Computed values

trigonal Pb₃Si₅ (lead silicide) (space group P3m1, #156) / GGA-PBEsol / heat of formation: 0.31 eV/atom
Sn2SeTe (space group P4/mmm) / r²SCAN / heat of formation: -0.30 eV/atom